DFT results

| Crystal | Space group | System | Functional | Result |
|---|---|---|---|---|
| Zn5CdTe6 | P3m1 | - | HLE16 | calculated smallest direct gap 1.772 eV |
| La3LuO6 | P3m1 | - | optPBE-vdW | volume 16 Å³/atom |
| HfLi3NaS4 | P-43m | - | DD-RSH-CAM | calculated band gap 5.9 eV |
| SrPtP2 | P2/m | on the lattice of SrPtAs2 | PBEsol | lowest optical phonon at the zone centre (negative if imaginary) 77.51 cm⁻¹ |